isolated Ru adatom on a pseudomorphic Ag monolayer on W(110) | RPBE (remark: not checked against measurements; the clean slab's structure differs between functionals; the added element's arrangement is assumed) | activation energy for adatom hopping along the easiest direction 0.231 eV | adatom–surface atom exchange barrier, E_ex 0.440 eV
gaseous CuCl(thf)⁻, doublet, in loosely held pieces, anion of: chloro(tetrahydrofuran)copper | ωB97X-D3(BJ) | ZPE correction 3.250 eV
aqueous cleavage of the Si-H bond of Si(OSiH3)3-H (a cluster model of silicon's native oxide) by HF2⁻ with NH4⁺, associative reaction path, 1 M etchant as a preformed complex, 3 added explicit waters | ωB97M-V/SMD//B3LYP-D4 (remark: this method missed its lab check; the change with temperature is unreliable) | Gibbs energy of activation at 80 °C taken as the largest increase from the reactants or any preceding minimum 89.5 kJ/mol | decadic logarithm of the Eyring–Polanyi rate per bond in s⁻¹ at 80 °C with the pre-formed etchant complex at 1 mol dm⁻³ -0.4
HfAl₂O₅ in the amorphous state, reaction Al-O + H2O → Al-OH + H-O of one molecule with one Al-O bond, reaction at Al in 4-fold O coordination, cleaving a representative 1.77 Å bond to O that is linked to 2 Al and 1 Hf at 113° and 142° to the cleaved bond | r2SCAN on r2SCAN+rVV10 geometries (remark: barely checked against measurements; a learned potential made the glass; other bonds change too; probably about 0.2 eV too low, to judge by coupled cluster on molecules; the search is unsure in glasses with a metal; includes the molecule's move from another atom, where it may react more easily; the attacked bond doesn't fully break; a higher saddle may lie on the way) | reaction barrier measured from the molecule's most stable state beside the bond 0.87 eV